First-principles data

Crystal & Symmetry & Functional & Result & lab value \\
\hline
metastudtite UO$_2$(O$_2$)·2H$_2$O & - & r2SCAN+rVV10 & crystal density 4.72 g cm⁻³; ΔE vs. competing phases 44 meV/atom; E$_{coh}$ 4.68 eV per atom & density = 4.66 g/cm³ (293 K) \\
tetragonal Br$_4$Fr$_4$ITl & P4mm, #99 & r2SCAN+rVV10 & crystal density 6.39 g cm⁻³; ΔE vs. competing phases 14 meV/atom & - \\
F4 K1 Ti1 & P2₁/m & r2SCAN+U & crystal density 2.91 g cm⁻³; ΔE vs. competing phases -20 meV/atom & - \\
monoclinic lithium stannate & C2/m, #12 & r2SCAN+rVV10 & crystal density 5.09 g cm⁻³; ΔE vs. competing phases 6 meV/atom; E$_{coh}$ 4.65 eV per atom & Li2SnO3 (β, C2/c): density = 4.98 g/cm³ (single crystal, X-ray density, X-ray diffraction) \\
Na3LiCo2O6 & P1 & r²SCAN & crystal density 3.05 g cm⁻³; ΔE vs. competing phases 74 meV/atom; E$_{coh}$ 4.09 eV per atom & - \\
Ag2Cu7O8 & Cmm2 & r²SCAN & crystal density 6.75 g cm⁻³; ΔE vs. competing phases 50 meV/atom; E$_{coh}$ 3.89 eV per atom & - \\
monoclinic Cr$_3$O$_8$ & C2/m, #12 & r2SCAN+rVV10 & crystal density 3.46 g cm⁻³; E$_{coh}$ 4.90 eV per atom & - \\
orthorhombic neodymium orthoferrite & Pnma, #62 & r2SCAN+U & crystal density 6.90 g cm⁻³; ΔE vs. competing phases -38 meV/atom & density = 7.007 g/cm³ (perovskite, from unit-cell volume) \\
tetragonal F$_4$RaTl$_2$ & I4/mmm, #139 & GGA-PBE & crystal density 6.63 g cm⁻³; E$_{coh}$ 4.03 eV per atom & - \\
orthorhombic AgCaP & Pnma, #62 & r²SCAN & crystal density 4.96 g cm⁻³; ΔE vs. competing phases 12 meV/atom; E$_{coh}$ 3.64 eV per atom & - \\
tetragonal O$_4$Rb$_3$Sb & I-42m, #121 & r²SCAN & crystal density 4.00 g cm⁻³; E$_{coh}$ 3.67 eV per atom & - \\
Ca3Sc5N7 & R3m & r²SCAN & crystal density 3.63 g cm⁻³; ΔE vs. competing phases 150 meV/atom; E$_{coh}$ 5.61 eV per atom & - \\
orthorhombic MnO$_3$Pt & Pnma, #62 & r2SCAN+rVV10 & crystal density 9.35 g cm⁻³; ΔE vs. competing phases 277 meV/atom; E$_{coh}$ 4.80 eV per atom & - \\
tetragonal AuCsO & I4/mmm, #139 & r²SCAN & crystal density 7.09 g cm⁻³; ΔE vs. competing phases -76 meV/atom; E$_{coh}$ 3.26 eV per atom & AuCsO (tetragonal, KAgO type, I-4): density = 7.26 g/cm³ (directly measured density) \\
orthorhombic Br$_7$Cr$_2$Cs & Fdd2, #43 & GGA-PBE & crystal density 4.16 g cm⁻³; ΔE vs. competing phases 56 meV/atom; E$_{coh}$ 2.84 eV per atom & - \\
tetragonal CaP$_2$Pt$_2$ & I4/mmm, #139 & r2SCAN+rVV10 & crystal density 9.76 g cm⁻³; ΔE vs. competing phases 215 meV/atom; E$_{coh}$ 5.13 eV per atom; density of states at the Fermi energy 0.34 per eV per atom & - \\